Calculated properties

According to ωB97X-D3(BJ), the transition state of the gas-phase oxygen transfer Ru(C6H6) + N2O → RuO(C6H6) + N2 (triplet path, step 2 of 2) has a d(N–O) for the bond broken by the reaction of 1.55 Å, a N-O MBO (bond broken on reaction) of 0.75, a distance between the Ru and O atoms that become bonded in the reaction of 1.98 Å and a Mayer bond index of the Ru-O bond that the reaction creates of 0.67.